Computed values

Compound, Space group, Method, Hf 5d contribution to N(EF) in states per eV per Hf atom, Mn 3d contribution to N(EF) in states per eV per Mn atom, Si 3p contribution to N(EF) in states per eV per Si atom
Hf2MnSi2 (hafnium manganese silicide), C2/m, r²SCAN, 0.63, 1.00, 0.11